Computed values

r2SCAN predicts that a (100) slab of Ni4Pt4Co [I4/mmm] (thickness t = 11.9 Å) has a density of states within about 0.2 eV of the Fermi level of 0.898 states/eV per atom, a spin polarisation near the Fermi level of -58.62 % and a largest spin moment on one atom of 2.225 μB. r2SCAN predicts that a Te_Cl center (4-fold site) in potassium magnesium chloride [P4/mbm] (site fraction 1/24) has a calculated widest gap near the Fermi level of 2.846 eV and a calculated gap between filled and empty levels of 0.804 eV.